Computed values

crystal & symmetry & system & lab value & functional & remark & result \\
\hline
Ti$_6$AlSi & P$\bar{6}$m2, no. 187 & partner: Cu(111), face: (0 0 1) & - & r2SCAN+rVV10 & - & adhesion energy per unit area on Cu(111) calculated with r2SCAN+rVV10 3.84 J m⁻² \\
Fm-3m CaF2(111) on Fm-3m Na2O(111), fit 2 & - & - & - & r2SCAN+rVV10 & - & separation work 0.224 J m⁻²; minimum interfacial distance 2.29 Å; dipole potential step across the interface 0.151 eV \\
La4CoSn & C2/m & - & - & DFT (r2SCAN) & - & bulk modulus B 41 GPa \\
La3Sb5O12 & I-43m & - & - & DFT (r2SCAN) & - & shear modulus G 38 GPa; elastic modulus (E) 94 GPa \\
Fm-3m Pd(111) on P63/mmc MoSe2(0001) & - & - & - & r2SCAN+rVV10 & this method failed a lab check: work of separation & separation work 1.41 J m⁻² \\
Pnma NiGe(101) on F-43m AlAs(110) & - & - & - & r2SCAN+rVV10 & this method failed a lab check: work of separation & separation work 1.52 J m⁻² \\
1L-lead(II) oxide/1L-platinum disulfide & - & - & - & r2SCAN+rVV10 with HSE06 band edges & - & conduction band offset of PbO with respect to PtS$_2$ 2.04 eV \\
magnesium tungstate (010) on germanium selenide (100) & - & - & - & r2SCAN+rVV10 with HSE06 band edges & - & valence band offset of MgWO$_4$ with respect to GeSe -2.88 eV; conduction band offset of MgWO$_4$ with respect to GeSe 0.600 eV \\
Pa-3 PdAs2(110) on Cmcm KCuO2(110) & - & - & - & r2SCAN+rVV10 & this method failed a lab check: work of separation & separation work 0.369 J m⁻² \\
film of HfPb on a-ZrO$_2$ & - & - & - & DFT (r2SCAN) & a learned potential made the glass; this method failed a lab check: effective work function on HfO₂ & effective gate work function φ$_m$,eff 3.64 eV \\
niobium diselenide (0001) on top of yttrium orthovanadate (100) & - & - & - & r2SCAN+rVV10 with HSE06 band edges & this method failed a lab check: a barrier's change between two metals on one substrate & Schottky barrier to the conduction band 1.80 eV; Schottky barrier to the valence band 2.65 eV \\
iron diphosphide (101) deposited on gold(III) oxide (110) & - & - & - & r2SCAN+rVV10 & - & minimum interfacial distance 1.53 Å \\
Al0.6875Ga0.3125N/Al0.875Ga0.125N on GaN(0001) & - & - & - & HSE06 + SOC & this method failed a lab check: barrier for holes & valence band offset of Al$_{0.6875}$Ga$_{0.3125}$N with respect to Al$_{0.875}$Ga$_{0.125}$N 0.0560 eV \\
Na & Im-3m & - & shear modulus = 2.53 GPa (bcc, 298 K), Young's modulus = 6.8 GPa (bcc, 298 K) & DFT (r2SCAN) & - & shear modulus G 3 GPa; elastic modulus (E) 8 GPa \\
divanadium carbide (111) deposited on strontium telluride (100) & - & - & - & r2SCAN+rVV10 & this method failed a lab check: work of separation & separation work 1.25 J m⁻² \\
gallium arsenide (111)B on CaCd$_2$As$_2$(0001) & - & - & - & r2SCAN+rVV10 with HSE06 band edges & - & valence band offset of GaAs with respect to CaCd$_2$As$_2$ 0.376 eV; conduction band offset of GaAs with respect to CaCd$_2$As$_2$ 0.777 eV \\
trigonal lanthanum oxide (0001) deposited on gallium phosphide (111)B & - & - & - & r2SCAN+rVV10 & - & separation work 0.949 J m⁻²; minimum interfacial distance 1.83 Å; dipole potential step across the interface -0.975 eV \\
1L-Mo$_{0.5}$W$_{0.5}$S$_2$/1L-MoTeSe & - & - & - & r2SCAN+rVV10 & - & binding energy E$_b$ 17.6 meV/Å^2; vertical distance between the layers 3.44 Å; interlayer dipole step -0.00813 eV \\
Fm-3m Ag(110) on I-42d CdSiAs2(101) & - & - & - & r2SCAN+rVV10 with HSE06 band edges & this method failed a lab check: a barrier's change between two metals on one substrate & Schottky barrier to the conduction band 0.982 eV; Schottky barrier to the valence band 0.472 eV \\
yttrium monosilicide (111) on top of zinc fluoride (110) & - & - & - & r2SCAN+rVV10 with HSE06 band edges & this method failed a lab check: a barrier's change between two metals on one substrate & Schottky barrier to the conduction band 0.306 eV; Schottky barrier to the valence band 5.85 eV \\
1L-molybdenum sulfide selenide/1L-tungsten diselenide & - & - & - & r2SCAN+rVV10 & - & binding energy E$_b$ 17.6 meV/Å^2; vertical distance between the layers 3.47 Å; interlayer dipole step 0.0895 eV \\
strontium molybdate (001) deposited on sodium chloride (100) & - & - & - & r2SCAN+rVV10 & - & separation work 0.613 J m⁻²; minimum interfacial distance 2.26 Å; dipole potential step across the interface 0.689 eV \\
junction between gallium antimonide and indium arsenide, (110) orientation, at the in-plane lattice constant of InAs & - & - & the interface of GaSb with InAs: conduction band offset = 0.92 eV (in size), valence band offset = 0.51 eV (GaSb's edge is the higher, (100) face, derived from measured 0.150 eV band overlap, superlattice optical absorption) & HSE06 + SOC & - & conduction band offset of InAs with respect to GaSb -0.946 eV; valence band offset of GaSb with respect to InAs 0.627 eV; calculated band gap of GaSb 0.619 eV; calculated band gap of InAs 0.300 eV \\
niobium pentoxide (100) deposited on tin dioxide (100), coincidence cell 3 & - & - & - & r2SCAN+rVV10 & - & separation work 1.55 J m⁻²; minimum interfacial distance 2.02 Å; dipole potential step across the interface -0.148 eV \\
iridium oxide (110) deposited on Cu$_2$CdSiS$_4$(110) & - & - & - & r2SCAN+rVV10 & - & minimum interfacial distance 1.93 Å; dipole potential step across the interface 1.36 eV \\
MgCl2 on GaSe & - & - & - & r2SCAN+rVV10 with HSE06 band edges & this method failed a lab check: barrier for holes & valence band offset of GaSe with respect to MgCl$_2$ 2.90 eV \\
cubic cadmium sulfide (110) deposited on SrN$_6$(011) & - & - & - & r2SCAN+rVV10 & - & separation work 0.575 J m⁻²; minimum interfacial distance 2.37 Å; dipole potential step across the interface 0.212 eV \\
Fm-3m Ir(111) on Pm-3m TiIr3(111) & - & - & - & r2SCAN+rVV10 & - & separation work 6.14 J m⁻²; minimum interfacial distance 2.66 Å; Φ(Ir) − Φ(TiIr$_3$) 0.516 eV \\
AuZn(110) deposited on nickel monosilicide (111), coincidence cell 3 & - & - & - & r2SCAN+rVV10 & - & separation work 2.75 J m⁻²; minimum interfacial distance 2.32 Å; Φ(AuZn) − Φ(NiSi) 0.346 eV \\
P-43m Cu3VS4(110) on F-43m GaSb(110) & - & - & - & r2SCAN+rVV10 with HSE06 band edges & - & valence band offset of Cu$_3$VS$_4$ with respect to GaSb -0.774 eV; conduction band offset of Cu$_3$VS$_4$ with respect to GaSb 0.613 eV \\
interface between nickel germanide and aluminum antimonide (001) & - & - & - & r2SCAN with HSE06 band edges & this method failed a lab check: a barrier's change between two contacts on one III–V crystal; this method failed a lab check: a barrier's change between two nitrides or other such compounds on Si or Ge & Schottky barrier to the conduction band 0.983 eV; Schottky barrier to the valence band 0.588 eV \\
rhombohedral copper aluminum oxide (01$\bar{1}$2) on hexagonal molybdenum ditelluride (0001) & - & - & - & r2SCAN+rVV10 with HSE06 band edges & - & valence band offset of CuAlO$_2$ with respect to MoTe$_2$ -0.322 eV; conduction band offset of CuAlO$_2$ with respect to MoTe$_2$ 1.97 eV \\